{"formula": "a-In–Ga–Zn–O with cation ratio In:Ga:Zn = 1:2:1", "case": "Ga atom (bonded to 4 O at 1.82 to 1.86 Å), quenched structure 8, no defects", "xc": "LAK on r2SCAN geometries", "remark": "such values missed their lab check; a learned potential made the glass", "C_Q(⁷¹Ga) [MHz]": 9.4}
{"formula": "a-Ga-Zn-O (cation ratio Ga:Zn = 5:1)", "case": "Ga atom (bonded to 4 O at 1.83 to 1.89 Å) (the higher in coupling of 2 such), quenched structure 3, no defects", "xc": "LAK on r2SCAN geometries", "remark": "such values missed their lab check; a learned potential made the glass", "C_Q(⁷¹Ga) [MHz]": 23.0}
{"formula": "Ga2O3 in the amorphous state", "case": "Ga atom (bonded to 4 O; 3.99 Å from the defect) at an O vacancy holding two H (charge +2; as one H on metal and a hydroxyl; the missing O was bonded to 3 Ga; nearest metals Ga at 1.8 Å, Ga at 1.9 Å, Ga at 2.3 Å, Ga at 3.0 Å and Ga at 3.7 Å)", "xc": "DFT-r2SCAN", "remark": "such values missed their lab check; a learned potential made the glass; the sign means little, as η is near 1", "C_Q(⁷¹Ga) [MHz]": -8.2, "EFG asymmetry parameter η": 0.92}
{"formula": "a-In-Ga-O (cation ratio In:Ga = 1:5)", "case": "Ga atom (bonded to 4 O; 2.33 Å from the defect) at an O vacancy with two H 3.9 and 4.1 Å away (charge 0; as two H on metals; the missing O was bonded to 3 Ga; the metals nearest to the vacant site are Ga at 2.1 Å, Ga at 2.1 Å, Ga at 2.8 Å, Ga at 2.9 Å and Ga at 2.9 Å)", "xc": "DFT-r2SCAN", "remark": "such values missed their lab check; a learned potential made the glass; includes a lasting rearrangement of the glass; the sign means little, as η is near 1", "C_Q(⁷¹Ga) [MHz]": -22.7, "EFG asymmetry parameter η": 0.91}
{"formula": "a-In–Ga–Zn–O with cation ratio In:Ga:Zn = 1:4:1", "case": "Ga atom (bonded to 4 O; 3.72 Å from the defect) at an O vacancy holding one H (charge +1; as H on metal; the missing O was bonded to 1 In, 1 Ga and 1 Zn; nearest metals Ga at 1.9 Å, In at 2.2 Å, Zn at 2.2 Å, Ga at 3.4 Å and Ga at 3.6 Å)", "xc": "HSE06 on r2SCAN geometries", "remark": "such values missed their lab check; a learned potential made the glass", "C_Q(⁷¹Ga) [MHz]": 12.7}
{"formula": "a-Ga-Zn-O (cation ratio Ga:Zn = 2:1)", "case": "Ga atom (bonded to 4 O; 3.94 Å from the defect) at interstitial H (charge +1; as a hydroxyl; nearest metals Ga at 2.3 Å, Zn at 2.5 Å, Zn at 2.5 Å, Ga at 2.9 Å and Ga at 3.1 Å)", "xc": "HSE06 on r2SCAN geometries", "remark": "such values missed their lab check; a learned potential made the glass", "C_Q(⁷¹Ga) [MHz]": 11.5}
{"formula": "amorphous In-Ga oxide (In:Ga = 1:1)", "case": "Ga atom (bonded to 4 O at 1.83 to 1.88 Å) (the higher in coupling of 2 such), defect-free, quenched sample 6", "xc": "LAK on r2SCAN geometries", "remark": "such values missed their lab check; a learned potential made the glass", "C_Q(⁷¹Ga) [MHz]": 26.2}
{"formula": "a-In-Ga-O (cation ratio In:Ga = 1:2)", "case": "Ga atom (bonded to 4 O; 2.09 Å from the defect) at an O vacancy (charge +2; the missing O was bonded to 3 Ga; nearest metals Ga at 2.1 Å, Ga at 2.4 Å, Ga at 2.5 Å, In at 3.2 Å and Ga at 3.3 Å)", "xc": "LAK on r2SCAN geometries", "remark": "such values missed their lab check; a learned potential made the glass", "C_Q(⁷¹Ga) [MHz]": 33.6}
{"formula": "a-In–Ga–Zn–O with cation ratio In:Ga:Zn = 2:3:1", "case": "Ga atom (bonded to 4 O; 3.85 Å from the defect) at an O vacancy holding two H (charge 0; as two H on metals; the missing O was bonded to 1 In, 2 Ga and 1 Zn; nearest metals Ga at 2.0 Å, Ga at 2.2 Å, In at 2.3 Å, Zn at 2.8 Å and Ga at 3.4 Å)", "xc": "LAK on r2SCAN geometries", "remark": "such values missed their lab check; a learned potential made the glass", "C_Q(⁷¹Ga) [MHz]": -15.5}
{"formula": "amorphous InGaZnO4 of low density (4.75 g/cm³)", "case": "Ga atom (with a share of the trapped electrons; neighbours O at 1.85, 1.97, 2.06 and 2.27 Å; nearest metal Zn at 2.74 Å; 1.43 Å from the defect) at an O vacancy (charge 0; the missing O was bonded to 2 In and 1 Ga; nearest metals Ga at 1.4 Å, In at 2.0 Å, In at 2.0 Å, Ga at 3.1 Å and Zn at 3.1 Å)", "xc": "DFT-r2SCAN", "remark": "such values missed their lab check; a learned potential made the glass", "C_Q(⁷¹Ga) [MHz]": -19.4, "EFG asymmetry parameter η": 0.64}
{"formula": "amorphous Ga-Zn oxide (Ga:Zn = 1:5)", "case": "Ga atom (bonded to 4 O at 1.82 to 1.87 Å), defect-free, quenched sample 7", "xc": "LAK on r2SCAN geometries", "remark": "such values missed their lab check; a learned potential made the glass; the sign means little, as η is near 1", "C_Q(⁷¹Ga) [MHz]": 7.9}
{"formula": "a-Ga-Zn-O (cation ratio Ga:Zn = 1:1)", "case": "Ga atom (bonded to 4 O; 3.64 Å from the defect) at an O vacancy with one H 4.0 Å away (charge -1; as H on metal; the missing O was bonded to 2 Ga and 2 Zn; the metals nearest to the vacant site are Ga at 1.3 Å, Zn at 1.8 Å, Zn at 2.1 Å, Zn at 3.2 Å and Zn at 3.4 Å)", "xc": "LAK on r2SCAN geometries", "remark": "such values missed their lab check; a learned potential made the glass; metals trap two of the electrons", "C_Q(⁷¹Ga) [MHz]": -17.1}